tetragonal CsBaNp$_{2}$O$_{7}$ [P4/mmm]; r2SCAN; formation energy -3.1 eV per atom
GdIrI6 [C2]; r2SCAN+rVV10; formation energy -0.8 eV per atom
monoclinic C$_{10}$H$_{18}$N$_{2}$O$_{5}$ [P2$_{1}$]; r2SCAN+rVV10; formation energy -0.5 eV per atom
monoclinic Sr$_{3}$PdSi$_{2}$ [P2$_{1}$/c]; r2SCAN; formation energy -0.6 eV per atom
monoclinic Ba$_{2}$CaMg$_{2}$ [P2$_{1}$/m]; r2SCAN; formation energy 0.0 eV per atom
cubic Ca$_{4}$CuIn$_{12}$ [Im$\bar{3}$m]; r2SCAN; formation energy -0.4 eV per atom
orthorhombic Ca$_{2}$Ga$_{3}$ [Fdd2]; r2SCAN; formation energy -0.5 eV per atom
triclinic SeI$_{2}$Cl [P1]; r2SCAN+rVV10; formation energy -0.1 eV per atom
monoclinic Li$_{2}$ThSnS$_{4}$ [P2/m]; r2SCAN; formation energy -1.5 eV per atom
Ba2ScAlS5 [Cmc21]; r2SCAN+rVV10; formation energy -2.1 eV per atom
Sr2Ag3Al [Cm]; r2SCAN; formation energy -0.3 eV per atom
triclinic C$_{18}$H$_{14}$BrNO$_{2}$ [P$\bar{1}$]; r2SCAN+rVV10; formation energy -0.1 eV per atom
BiPoO4 [Cc]; r2SCAN; formation energy -1.1 eV per atom
cubic K$_{2}$MgNpO$_{6}$ [Fm$\bar{3}$m]; r2SCAN; formation energy -2.4 eV per atom
hexagonal HfTi$_{2}$ [P6/mmm]; r2SCAN; formation energy 0.0 eV per atom
monoclinic Si$_{6}$O$_{7}$Cl$_{10}$ [P2$_{1}$/m]; r2SCAN+rVV10; formation energy -2.2 eV per atom